Task: estimate the LAK on r2SCAN geometries result for an In atom (neighbours O at 2.02, 2.12, 2.12, 2.20 and 2.43 Å; nearest metal In at 3.02 Å; 5.57 Å from the defect) at an O vacancy holding one H (charge 0; as H on metal; the missing O was bonded to 1 In, 1 Ga and 1 Zn; nearest metals Zn at 1.4 Å, Ga at 2.0 Å, In at 3.0 Å, In at 3.2 Å and Ga at 3.3 Å) in a-InGaZnO₄ (cooling rate 270 K/ps) (remark: not checked against measurements; a learned potential made the glass; it may ionize in a larger cell; the isotropic part lacks core polarization; this form is never the stable one in HSE06).
Answer: a_iso(¹¹⁵In) 55.7 MHz, A_min(¹¹⁵In) (hyperfine principal value of smallest magnitude) 54.7 MHz, principal value of A(¹¹⁵In) with the second-largest magnitude 54.8 MHz and principal value of A(¹¹⁵In) with the largest magnitude 57.6 MHz